Computed values

[r2SCAN meta-GGA] ZnRh₅S₈ in F4̄3m: average net Bader charge per Zn atom = 0.93 e, average net Bader charge per Rh atom = 0.60 e, average net Bader charge per S atom = -0.49 e
[r2SCAN meta-GGA] LiSrP in P6̄m2: average net Bader charge per Li atom = 0.84 e, average net Bader charge per Sr atom = 1.40 e, average net Bader charge per P atom = -2.24 e
[r2SCAN meta-GGA] ZrCu2Zn3 in P63/mmc: average net Bader charge per Zr atom = 1.57 e, average net Bader charge per Cu atom = -0.64 e, average net Bader charge per Zn atom = -0.10 e
[r2SCAN meta-GGA] W₃Fe in Cmmm: average net Bader charge per W atom = 0.01 e, average net Bader charge per Fe atom = -0.03 e
[r2SCAN+U+rVV10] MoAs₂O₇ in P2₁/c: average net Bader charge per Mo atom = 2.79 e, average net Bader charge per As atom = 2.40 e, average net Bader charge per O atom = -1.09 e
[r2SCAN meta-GGA] Sr2HfRuO6 in Fm-3m: average net Bader charge per Sr atom = 1.64 e, average net Bader charge per Hf atom = 2.62 e, average net Bader charge per Ru atom = 1.90 e, average net Bader charge per O atom = -1.30 e
[r2SCAN meta-GGA] ZrMoN₂ in Pnma: average net Bader charge per Zr atom = 2.15 e, average net Bader charge per Mo atom = 1.17 e, average net Bader charge per N atom = -1.66 e
[r2SCAN+rVV10] Na₂AcPuSe₄ in P2/m: average net Bader charge per Na atom = 0.86 e, average net Bader charge per Ac atom = 1.97 e, average net Bader charge per Pu atom = 1.75 e, average net Bader charge per Se atom = -1.36 e
[r2SCAN meta-GGA] CaPd₁₂Sn₃ in P4/mmm: average net Bader charge per Ca atom = 1.33 e, average net Bader charge per Pd atom = -0.33 e, average net Bader charge per Sn atom = 0.88 e
[r2SCAN meta-GGA] Ba₅RhAu₂ in Pbam: average net Bader charge per Ba atom = 1.01 e, average net Bader charge per Rh atom = -1.90 e, average net Bader charge per Au atom = -1.57 e
[r2SCAN meta-GGA] Ca2VN3 in C2/c: average net Bader charge per Ca atom = 1.50 e, average net Bader charge per V atom = 1.88 e, average net Bader charge per N atom = -1.62 e
[r2SCAN meta-GGA] LiAgInF₅ in C2/c: average net Bader charge per Li atom = 0.91 e, average net Bader charge per Ag atom = 0.80 e, average net Bader charge per In atom = 2.20 e, average net Bader charge per F atom = -0.78 e
[r2SCAN meta-GGA] Zr₇Ru₃ in P6₃mc: average net Bader charge per Zr atom = 1.01 e, average net Bader charge per Ru atom = -2.36 e
[r2SCAN meta-GGA] BaBiVO₅ in P1̄: average net Bader charge per Ba atom = 1.65 e, average net Bader charge per Bi atom = 1.94 e, average net Bader charge per V atom = 2.23 e, average net Bader charge per O atom = -1.16 e
[r2SCAN meta-GGA] Y6Ge2AsS3 in C2/m: average net Bader charge per Y atom = 1.78 e, average net Bader charge per Ge atom = -2.07 e, average net Bader charge per As atom = -1.89 e, average net Bader charge per S atom = -1.56 e
[r2SCAN meta-GGA] Sc₆Rh₂Ag in Immm: average net Bader charge per Sc atom = 1.21 e, average net Bader charge per Rh atom = -2.45 e, average net Bader charge per Ag atom = -2.39 e